Simulation summary

compound	space group	system	method	free-carrier plasma energy averaged over all directions [eV]	in-plane Drude plasma frequency [eV]	intraband plasma energy for polarisation parallel to the c axis [eV]	orientation-averaged ρλ product [10⁻¹⁶ Ω m²]	ρλ figure of merit for basal-plane transport [10⁻¹⁶ Ω m²]	ρ_0 × λ (∥ c) [10⁻¹⁶ Ω m²]
tetragonal AgPtPd2	No. 123	with the lattice vectors of MgPtPd2	PBEsol	6.627	6.466	6.938	6.458	6.753	5.940